DFT results

## Be3SnS2Te2 (P3m1), at 6 GPa
DFT (r2SCAN) results
lowest optical phonon at the zone centre (negative if imaginary): 27.15 cm⁻¹

## ZnIn2GeN4 (I-42m)
DFT (LDA) results
lowest optical phonon at the zone centre (negative if imaginary): 135.8 cm⁻¹

## orthorhombic As2Al2N3P (Pmm2, No. 25)
PET-OMAD-S (machine-learned potential) results
lowest optical phonon at the zone centre (negative if imaginary): 111.2 cm⁻¹

## hexagonal potassium aluminate (P63/mmc, No. 194)
DFT (PBEsol) results
lowest optical phonon at the zone centre (negative if imaginary): 94.67 cm⁻¹
mean electronic relative permittivity: 3.288
long-wavelength refractive index (mean over directions): 1.813
birefringence (extraordinary less ordinary index): 0.019
experiment: KAlO2 (cubic, Fd-3m): refractive index 1.603 (single crystal, at 589 nm)